Computed values

Ag$_6$SiF$_{12}$ (R$\bar{3}$, rhombohedral) by DFT-r2SCAN (remark: without LO-TO splitting) -> highest-frequency Γ mode without LO–TO splitting 679 cm⁻¹
SrGaAlS$_4$ (P4/nbm, tetragonal) by DFT-r2SCAN (remark: without LO-TO splitting) -> highest-frequency Γ mode without LO–TO splitting 488 cm⁻¹
Pd$_7$Ga$_3$ (C2/m, monoclinic) by DFT-r2SCAN (remark: without LO-TO splitting) -> highest-frequency Γ mode without LO–TO splitting 222 cm⁻¹
Ba$_3$Al$_{10}$TiO$_{20}$ (C2/m, monoclinic) by DFT-r2SCAN (remark: without LO-TO splitting) -> highest-frequency Γ mode without LO–TO splitting 942 cm⁻¹